Computed values

r2SCAN+rVV10 gives AsF5OTl2 (No. 107) an electrons per atom (filled shells, As 4p) of 1.0, a band centre from the valence band top (filled shells, As 4p) of -6.78 eV, an electrons per atom (filled shells, O 2p) of 4.9, a band centre from the valence band top (filled shells, O 2p) of -1.74 eV, an electrons per atom (filled shells, F 2p) of 5.5 and a band centre from the valence band top (filled shells, F 2p) of -4.54 eV.

r2SCAN+rVV10 gives RhSe6Ta2 (No. 12) (remark: metallic, and in good metals electrons carry most of the heat) a bulk over shear modulus of 1.86, a longitudinal sound speed of 2.95 km/s, a transverse sound speed of 1.65 km/s, a mean sound speed of 1.83 km/s, a Debye temperature of 194 K and a minimum lattice thermal conductivity of 0.44 W/(m K).